Computed values

| Crystal | Symmetry | Case | Functional | Result | expt. |
|---|---|---|---|---|---|
| In2Ga2PAs3 | Pm | - | r2SCAN | a 7.171 Å; b-axis length 4.110 Å; unit-cell parameter c 13.68 Å | - |
| LaCuO3 | Ama2 | - | PBEsol | a 5.399 Å; b-axis length 12.65 Å; unit-cell parameter c 3.990 Å | - |
| Na4Ag2SbBi | Amm2 | - | PBEsol | a 5.740 Å; b-axis length 9.310 Å; unit-cell parameter c 7.831 Å; mass per unit volume 5.066 g/cc; ⟨dNN⟩ 2.948 Å; average nearest-neighbor distance around Na (CN = 15) 3.551 Å | - |
| Zr3Ti4N7 | R-3m | C substituting for N (site 4 of 4), 14.3% C | r2SCAN | a 3.129 Å; unit-cell parameter c 53.19 Å; average of the 6 shortest interatomic distances from the doping site 2.262 Å; relative change in mean atomic volume 1.372 % | - |
| BaHf3N4 | P63/mmc | P dopant on a N site (PN) (3-fold site), sublattice concentration 1/24 | r2SCAN | a 3.293 Å; unit-cell parameter c 23.48 Å; average of the 3 shortest interatomic distances from the doping site 2.504 Å; relative change in mean atomic volume 2.389 % | - |
| Hf4BC3 | Pm-3m | - | r2SCAN | a 4.675 Å | - |
| Sn4PtS2Se8 | P3m1 | - | r²SCAN+rVV10 | a 3.768 Å; unit-cell parameter c 29.98 Å | - |
| Ni4CuAl3 | P4/mmm | - | r2SCAN | a 2.862 Å; unit-cell parameter c 11.23 Å | - |
| MgSc2Ru4Al | P4/mmm | Sn dopant on an Al site (SnAl), sublattice concentration 1/4 | r2SCAN | a 4.428 Å; unit-cell parameter c 6.276 Å; average of the 8 shortest interatomic distances from the doping site 2.733 Å; relative change in mean atomic volume 1.401 % | - |
| Pt3Ni5 | Cmmm | Co dopant on a Pt site (CoPt) (next to 8 Ni and 4 Pt), sublattice concentration 1/12 | r2SCAN | a 7.214 Å; b-axis length 7.412 Å; unit-cell parameter c 3.713 Å; average of the 12 shortest interatomic distances from the doping site 2.572 Å; relative change in mean atomic volume -1.120 % | - |
| Lu2Ni2In | P4/mbm | - | r2SCAN | a 7.259 Å; unit-cell parameter c 3.522 Å; mass per unit volume 10.42 g/cc; ⟨dNN⟩ 2.662 Å; minimum atomic pair distance r_min 2.452 Å | - |
| Ru2B3 | P63/mmc | Ga dopant on a Ru site (GaRu), doped with 25% gallium | r2SCAN | a 2.926 Å; unit-cell parameter c 13.09 Å; average of the 7 shortest interatomic distances from the doping site 2.328 Å; relative change in mean atomic volume 3.731 % | - |
| ScIrSn | P4/nmm | Ti substituting for Sc, 1 in 8 | r2SCAN | a 4.234 Å; unit-cell parameter c 6.641 Å; average of the 9 shortest interatomic distances from the doping site 2.861 Å; relative change in mean atomic volume -1.273 % | - |
| TlHfSe2Cl | P21/m | P dopant on a Se site (PSe) (3-fold site), sublattice concentration 1/16 | r2SCAN | a 8.649 Å; b-axis length 3.850 Å; unit-cell parameter c 8.961 Å; average of the 3 shortest interatomic distances from the doping site 2.596 Å; relative change in mean atomic volume -0.918 % | - |
| V3Mn4Si | R-3m | Sn substituting for V (8-fold site), 1 in 12 | PBEsol | a 4.009 Å; unit-cell parameter c 19.72 Å; average of the 8 shortest interatomic distances from the doping site 2.543 Å; relative change in mean atomic volume 1.944 % | - |
| Al4PAsSb2 | R3m | Zn substituting for Al (next to 1 As and 3 P), 1 in 16 | r2SCAN | a 4.131 Å; unit-cell parameter c 41.13 Å; average of the 4 shortest interatomic distances from the doping site 2.483 Å; relative change in mean atomic volume -0.477 % | - |
| ordered AlAs0.125Sb0.875 | P3m1 | - | r2SCAN | a 4.312 Å; unit-cell parameter c 28.43 Å | - |
| TaW6Mo | Cmmm | Pb substituting for Mo, 1 in 4 | r2SCAN | a 6.381 Å; b-axis length 9.032 Å; unit-cell parameter c 4.520 Å; average of the 8 shortest interatomic distances from the doping site 2.841 Å; relative change in mean atomic volume 1.231 % | - |
| LaNiO3 | Imma | - | r2SCAN | a 5.386 Å; b-axis length 7.633 Å; unit-cell parameter c 5.479 Å | - |
| Sr2RuRhGe2 | P-4m2 | - | r2SCAN | a 4.305 Å; unit-cell parameter c 7.507 Å | - |
| thallium tin trichloride (TlSnCl3) | P-1 | - | r²SCAN+rVV10 | a 4.111 Å; b-axis length 8.458 Å; unit-cell parameter c 8.514 Å | - |
| Cu13Zn3 | P-6m2 | Mg dopant on a Zn site (MgZn) (site 2 of 2), sublattice concentration 1/9 | r2SCAN | a 5.120 Å; unit-cell parameter c 8.360 Å; average of the 12 shortest interatomic distances from the doping site 2.602 Å; relative change in mean atomic volume 0.668 % | - |
| Au6Cu5 | Immm | - | r2SCAN | a 4.007 Å; b-axis length 7.010 Å; unit-cell parameter c 12.00 Å | - |
| CsKMgPb | P21/m | Be dopant on a Mg site (BeMg), sublattice concentration 1/8 | r2SCAN | a 7.028 Å; b-axis length 6.563 Å; unit-cell parameter c 7.840 Å; average of the 2 shortest interatomic distances from the doping site 2.484 Å; relative change in mean atomic volume -2.369 % | - |
| BaRu4Sb12 | Im-3 | Mn substituting for Ru, 1 in 8 | r2SCAN | a 9.399 Å; average of the 6 shortest interatomic distances from the doping site 2.726 Å; relative change in mean atomic volume 0.671 % | - |
| Sc3CuO | Cmcm | - | r2SCAN | a 3.288 Å; b-axis length 11.28 Å; unit-cell parameter c 8.657 Å | - |
| Hf2MoPt | Fm-3m | Zr dopant on a Hf site (ZrHf), doped with 25% zirconium | r2SCAN | a 6.586 Å; average of the 8 shortest interatomic distances from the doping site 2.859 Å; relative change in mean atomic volume 0.814 % | - |
| CoPt9Ni2 | P4/mmm | - | PBEsol | a 3.824 Å; unit-cell parameter c 11.49 Å | - |
| MgHg2S3 | Cm | - | r2SCAN | a 7.155 Å; b-axis length 12.39 Å; unit-cell parameter c 7.135 Å; mass per unit volume 5.811 g/cc; ⟨dNN⟩ 2.499 Å; cell angle beta (conventional cell) 109.5 degrees | - |
| Ti3NbGe8 | C222 | W dopant on a Ti site (WTi) (site 2 of 2), sublattice concentration 1/6 | r2SCAN | a 8.642 Å; b-axis length 8.768 Å; unit-cell parameter c 5.012 Å; average of the 10 shortest interatomic distances from the doping site 2.780 Å; relative change in mean atomic volume -0.425 % | - |
| sphalerite (zinc sulfide) | - | - | r2SCAN | a 5.389 Å | a = 5.409 Å (zincblende, pure end member of linear composition fit) |
| Mg3Y2Cu | R-3m | Ag substituting for Cu, 1 in 4 | r2SCAN | a 5.871 Å; unit-cell parameter c 14.17 Å; average of the 6 shortest interatomic distances from the doping site 2.943 Å; relative change in mean atomic volume 1.038 % | - |